Calculated properties

At the PBEsol on HSE06 geometries level, the Sc-Hf pair (Sc_Al–Hf_Al) in AlN (aluminum nitride) (charge 0, spin 1/2, about C1 symmetry, nucleus: Al with 4 N at 1.88 to 1.89 Å, 5.32 Å from the atom with the most spin) shows a ²⁷Al nuclear quadrupole coupling constant (NQCC) of 1.71 MHz and a spin density integrated over the atom's Voronoi cell of 0.006 electrons.
According to DD-PBE0 on HSE06 geometries, the H-Ca pair (H_i–Ca_Al) in alpha-alumina (charge +1, spin 1/2, about C1 symmetry, nucleus: Al with 6 O at 1.85 to 1.98 Å, 1.87 Å from the atom with the most spin) has a ²⁷Al nuclear quadrupole coupling constant (NQCC) of -1.38 MHz and a spin density integrated over the atom's Voronoi cell of -0.005 electrons.